First-principles data

Crystal, Symmetry, System, Method, Calculated E_gap [eV]
SnGe4Si, Cm, -, r2SCAN+rVV10, 0.3
lithium barium phosphide (LiBaP), P6_3/mmc, "(11-20) face, 9.0 Å slab", HSEsol, 1.4
Ir3Se2Te4, C2/m, -, PBEsol, 0.0
Hf2PtSe4Te2, Cm, -, B3LYP, 1.1